Task: estimate the DFT-r2SCAN result for K2CoF2Br2 (C2/m) (+2% biaxial strain in the (001) plane) (remark: doubtful: two programs disagree under PBEsol).
Answer: strain-induced change in total energy 2.673 meV/atom